Calculated properties

Task: estimate the PBEsol result for orthorhombic CsSc20S22 (space group Pmm2).
Answer: heat of formation -2.0 eV/atom

Task: estimate the r²SCAN+rVV10 result for Cu2SiSe3 (space group P21/c).
Answer: heat of formation -0.3 eV/atom